Simulation summary

- La5Ge3N9 (Aea2): DFT (r2SCAN) m*_h,b 1.6 mₑ, hole effective mass along the c axis 2.1 mₑ, hole effective mass along the a axis 2.5 mₑ